Formula	Symmetry	Functional	Result
BaCaZn	No. 63	r2SCAN+rVV10	elastic stiffness constant C44 12.5 GPa; elastic stiffness constant C55 16.2 GPa; elastic stiffness constant C66 11.7 GPa
Y4Co4Al	No. 12	r²SCAN	elastic stiffness constant C11 84.2 GPa; elastic stiffness constant C12 63.9 GPa; elastic stiffness constant C13 59.9 GPa; elastic stiffness constant C22 125 GPa; elastic stiffness constant C23 62.9 GPa; elastic stiffness constant C33 121 GPa
Sc2HfZn6	P6/mmm	r²SCAN	elastic stiffness constant C11 209 GPa; elastic stiffness constant C12 49.2 GPa; elastic stiffness constant C13 59.1 GPa; elastic stiffness constant C33 136 GPa; elastic stiffness constant C44 65.7 GPa
layered double perovskite BaLaCo2O6	-	r2SCAN+U	elastic stiffness constant C11 260 GPa; elastic stiffness constant C12 107 GPa; elastic stiffness constant C13 125 GPa; elastic stiffness constant C33 295 GPa; elastic stiffness constant C44 88.5 GPa; elastic stiffness constant C66 102 GPa
BaRu6O12	No. 85	r²SCAN	elastic stiffness constant C11 193 GPa; elastic stiffness constant C12 122 GPa; elastic stiffness constant C13 99.8 GPa; elastic stiffness constant C33 361 GPa; elastic stiffness constant C44 60.9 GPa; elastic stiffness constant C66 38.4 GPa
C5H8O5Zn	No. 14	r2SCAN+rVV10	elastic stiffness constant C44 26.2 GPa; elastic stiffness constant C55 8.4 GPa; elastic stiffness constant C66 8.4 GPa; elastic stiffness constant C15 1.3 GPa; elastic stiffness constant C25 0.3 GPa; elastic stiffness constant C35 -5.8 GPa
Pd7Te	No. 225	r²SCAN	elastic stiffness constant C11 181 GPa; elastic stiffness constant C12 161 GPa; elastic stiffness constant C44 49.3 GPa
Cr3Sb(PO4)4	Pm	r2SCAN+U	elastic stiffness constant C46 -13.0 GPa
TiIr4Zn3	No. 139	r²SCAN	elastic stiffness constant C11 402 GPa; elastic stiffness constant C12 127 GPa; elastic stiffness constant C13 191 GPa; elastic stiffness constant C33 343 GPa; elastic stiffness constant C44 131 GPa; elastic stiffness constant C66 77.7 GPa
CaYAuTe2Se	Cmcm	r2SCAN+rVV10	elastic stiffness constant C44 14.8 GPa; elastic stiffness constant C55 20.6 GPa; elastic stiffness constant C66 20.5 GPa
HoZrSb	I4/mmm	r2SCAN+rVV10	elastic stiffness constant C11 122 GPa; elastic stiffness constant C12 74.2 GPa; elastic stiffness constant C13 52.1 GPa; elastic stiffness constant C33 178 GPa; elastic stiffness constant C44 45.7 GPa; elastic stiffness constant C66 66.3 GPa
MgIn2F4	No. 15	r²SCAN	elastic stiffness constant C44 24.7 GPa; elastic stiffness constant C55 13.8 GPa; elastic stiffness constant C66 1.1 GPa; elastic stiffness constant C15 -6.3 GPa; elastic stiffness constant C25 -4.9 GPa; elastic stiffness constant C35 -10.1 GPa
SrPd(SO4)2	R-3	r²SCAN	elastic stiffness constant C15 -2.9 GPa
C10H12Cl2N2Si	No. 15	r2SCAN+rVV10	elastic stiffness constant C44 5.3 GPa; elastic stiffness constant C55 6.2 GPa; elastic stiffness constant C66 0.6 GPa; elastic stiffness constant C15 -6.2 GPa; elastic stiffness constant C25 -3.4 GPa; elastic stiffness constant C35 -0.9 GPa
C10H12I4N2Pb	No. 14	r2SCAN+rVV10	elastic stiffness constant C11 19.7 GPa; elastic stiffness constant C12 11.3 GPa; elastic stiffness constant C13 11.0 GPa; elastic stiffness constant C22 24.0 GPa; elastic stiffness constant C23 15.6 GPa; elastic stiffness constant C33 23.4 GPa
CoGeO3	C2/c	r2SCAN+U	elastic stiffness constant C46 17.5 GPa